| Formula | Space group | System | Method | Remark | Result |
|---|---|---|---|---|---|
| trigonal Ti2Si3C5 | P3m1 | +1% uniaxial strain along [0001] | GGA-PBEsol | - | elastic strain energy 1.089 meV/atom; σ (uniaxial, tension positive) 3.079 GPa |
| tetragonal SrLi4Se2I2 | P4/mmm | +4.5% shear strain between [001] and [100] | WC | - | elastic strain energy 1.272 meV/atom; τ_shear 0.328 GPa |
| tetragonal ScLuO2Br2 | P4mm | -1.2% biaxial strain in the (001) plane | PBE+D3(BJ) | - | elastic strain energy 3.384 meV/atom; average of the two in-plane principal stresses (tension taken as positive) -2.396 GPa |
| tetragonal Si2GeSn | P-4m2 | +2% biaxial strain in the (001) plane, other dimensions held | GGA-PBEsol | - | elastic strain energy 8.859 meV/atom; average of the two in-plane principal stresses (tension taken as positive) 2.912 GPa |
| PbSnO2 | - | sheet, +0.75% uniaxial strain along a shortest lattice vector | GGA-PBEsol | - | elastic strain energy -0.021 meV/atom; uniaxial stress (tension positive) -0.014 N/m |
| rock-salt LaN | Fm-3m | +1.5% shear strain between [110] and [001] | PET-OMat-S (machine-learned potential) | - | elastic strain energy 0.899 meV/atom; τ_shear 1.015 GPa |
| orthorhombic iron tetraboride (FeB4) | Pnnm | -2.4% biaxial strain in the (100) plane, other dimensions held | PET-MAD-S 1.6 (machine-learned potential) | - | elastic strain energy 17.89 meV/atom; average of the two in-plane principal stresses (tension taken as positive) -17.86 GPa |
| rhombohedral Ti4ZrN5 | R-3m | -1% uniaxial strain along [0001] | PET-OMat-S (machine-learned potential) | - | elastic strain energy 1.010 meV/atom; σ (uniaxial, tension positive) -3.196 GPa |
| orthorhombic TaTiSiGe | Pmmm | -1.5% biaxial strain in the (001) plane | PET-OMat-S (machine-learned potential) | - | elastic strain energy 3.178 meV/atom; average of the two in-plane principal stresses (tension taken as positive) -2.095 GPa |
| monoclinic Ni2BaGeAs | C2/m | +2% uniaxial strain along [010], other dimensions held | SevenNet-0 (machine-learned potential) | - | elastic strain energy 2.875 meV/atom; σ (uniaxial, tension positive) 2.250 GPa |
| Sn2CSi5 | Cmm2 | -2.25% uniaxial strain along [010], other dimensions held | r2SCAN meta-GGA | - | elastic strain energy 5.812 meV/atom; σ (uniaxial, tension positive) -4.051 GPa |
| 1T-hafnium diselenide | P-3m1 | -1.5% uniaxial strain along [11-20] | PET-OMat-S+D3(BJ) (machine-learned potential) | - | elastic strain energy 1.883 meV/atom; σ (uniaxial, tension positive) -1.673 GPa |
| monoclinic Fe3Mo5Zr4 | C2/m | +1% uniaxial strain along [010] | EAM (force field) | - | elastic strain energy 1.218 meV/atom; σ (uniaxial, tension positive) 2.276 GPa |
| monoclinic Ni4SiGe3 | Pm | -2% biaxial strain in the (001) plane | GGA-PBE | doubtful | elastic strain energy 8.893 meV/atom |
| monoclinic Ti3ZrSi3Ge | Pm | -2.25% biaxial strain in the (001) plane | PET-OMat-S (machine-learned potential) | - | elastic strain energy 12.92 meV/atom; average of the two in-plane principal stresses (tension taken as positive) -5.845 GPa |
| trigonal niobium subcarbide (Nb2C) | P-3m1 | +0.5% biaxial strain in the (0001) plane | MACE-MPA-0 (machine-learned potential) | - | elastic strain energy 0.944 meV/atom; average of the two in-plane principal stresses (tension taken as positive) 2.143 GPa |